Computed values

Cs2MnF6 [Fm-3m] by PET-OMat-S+D3(BJ) (machine-learned potential) → mean atomic volume 20.5 Å³/atom
Al6As5P [Cm], (010)-oriented surface, t_film = 6.0 Å by HSE06@PBE → theoretical E_g (direct) 1.070 eV
baddeleyite-type NbNO by PBEsol → formation enthalpy -1.92 eV atom⁻¹
BaTiO3 [C222_1], neutral oxygen vacancy (site 5 of 5), 30 atoms per supercell by PBE (remark: doubtful: the moment doesn't fit the electron count, so bands are partly filled on this k-mesh) → total spin moment m_s of the cell 1.437 Bohr magnetons, largest local magnetic moment (spin contribution) 0.232 Bohr magnetons
PtNiSi2 [Pmn2_1] by PBE → electronic DOS in a window of about ±0.2 eV centered on the Fermi energy 0.279 states/eV per atom
TiWAgCu2 [I4mm] by PET-OMat-S (machine-learned potential) → formation enthalpy 0.22 eV atom⁻¹
TaS2, 2D slab by r2SCAN → electronic DOS in a window of about ±0.4 eV centered on the Fermi energy 0.452 states/eV per atom
Si4Sn3Ge [Fmm2] by GFN1-xTB (tight binding) → bulk modulus B_0 74 GPa
AlB2-type VB2 [P6/mmm], neutral B vacancy, 24-atom cell, B-rich by SCAN (remark: doubtful: it includes the strain energy of another functional's geometry) → defect formation energy 0.96 eV
BaRhAgAs2 [I-4m2], (100)-oriented surface, t_film = 4.4 Å by PBEsol → electron work function 4.34 eV
cuprite-type Ag2O, (111)-oriented surface, t_film = 5.6 Å by PET-MAD-S 1.6 (machine-learned potential) → specific surface energy 0.69 J/m^2
MgCdZnO3 [Imm2], substitutional antimony impurity at the cadmium site, 1 out of 5 by r2SCAN+rVV10 → theoretical widest gap in the density of states around E_F 1.282 eV, theoretical energy of the lowest unoccupied state relative to the highest occupied state 0.000 eV
ScGa2AlO6 [R3], substitutional cadmium impurity at the gallium site (site 2 of 2), 1 out of 8 by PBEsol → energy of substitution 4.31 eV
MoReS2Te2 [Imm2] by PBEsol → unit-cell parameter a 6.965 Å, lattice parameter b 7.232 Å, cell parameter along the c axis 10.16 Å, theoretical density 7.808 g cm⁻³, average nearest-neighbor distance 2.481 Å, minimum distance between any two atoms 2.333 Å
PtCoOSe [R3m], (11-20)-oriented surface, t_film = 7.7 Å by CHGNet 0.3.0 (machine-learned potential) → specific surface energy 0.21 J/m^2
ordered WVS2.5Te1.5 [Cm] by PBEsol (remark: doubtful) → electronic DOS in a window of about ±0.4 eV centered on the Fermi energy 0.467 states/eV per atom
WMo2Si6 [C222] by PET-OMAD-S (machine-learned potential) → bulk modulus B_0 206 GPa
ZrGeTe4 [Cmc2_1], (110)-oriented surface, t_film = 11.5 Å by LDA (remark: doubtful: it includes the strain energy of another functional's geometry) → specific surface energy 0.68 J/m^2
NbWS2Se2 [P3m1], neutral selenium antisite on the tungsten site, 24 atoms per supercell by PBE+D3(BJ) → mean radial displacement of the defect's first coordination shell (positive outward) 0.103 Å, maximum displacement of a host atom from its unrelaxed position 0.177 Å
Cd6S3Te2Se [P31m], substitutional arsenic impurity at the sulfur site, 1 out of 9 by PBE → unit-cell parameter a 7.572 Å, cell parameter along the c axis 7.247 Å, mean distance between the dopant and its 4 nearest neighbours 2.607 Å, relative change in volume per atom 0.450 %
BiSbTe3, substitutional lead impurity at the antimony site in a sheet, +3% in-plane biaxial strain, 25% Pb doping by LDA → thickness d from the bottommost to the topmost atom 7.172 Å, mean distance between the dopant and its 6 nearest neighbours 3.167 Å, relative variation of the area per atom 0.000 %
CdCl2 [R-3m], 2D slab, number of layers: 5 by r2SCAN → conduction-band effective mass 0.38 m_0
Mg3La [Fm-3m], (110)-oriented surface, t_film = 7.9 Å by PBEsol → average nearest-neighbor distance 3.145 Å, slab thickness d between the centres of the outermost atoms 5.487 Å, minimum distance between any two atoms 3.063 Å
Fe6AlAsN2 [I-42m], (100)-oriented surface, t_film = 5.2 Å by PBE → electron work function 4.30 eV
Nb2C [P-3m1], neutral C vacancy, 27-atom cell, C-rich by revPBE (remark: doubtful: it includes the strain energy of another functional's geometry) → defect formation energy 2.72 eV
Al3B2P2As3 [R3m], substitutional oxygen impurity at the phosphorus site (next to 1 B), 1 out of 6 by LDA (remark: doubtful) → total spin moment m_s of the cell 0.002 Bohr magnetons, largest local magnetic moment (spin contribution) 0.000 Bohr magnetons
Sc2GaN3 [P-1], substitutional hafnium impurity at the scandium site (site 3 of 3), 1 out of 8 by MACE-MPA-0 (machine-learned potential) → energy of substitution 0.03 eV
ordered Mg0.5Zn0.5Te [P3m1], (11-20)-oriented surface, t_film = 4.4 Å by PBEsol → ionisation energy 5.84 eV
ordered Ge1.25Si0.75C [Pm] by PBE → unit-cell parameter a 6.093 Å, lattice parameter b 3.472 Å, cell parameter along the c axis 8.549 Å, interaxial angle β in the conventional cell 90.48 deg
orthorhombic CsPbBr3 by PBEsol+D3 → formation enthalpy -1.69 eV atom⁻¹
ordered Mg0.5Zn0.5Cl2 [C2/m] by SevenNet-0+D3(BJ) (machine-learned potential) → frequency of the lowest Γ-point optical mode (negative values denote imaginary frequencies) 89.92 cm⁻¹
Lu2Sc3N5 [Immm], (010) surface, 6.9 Å film by PBE → average nearest-neighbor distance 2.236 Å, slab thickness d between the centres of the outermost atoms 4.540 Å, minimum distance between any two atoms 2.213 Å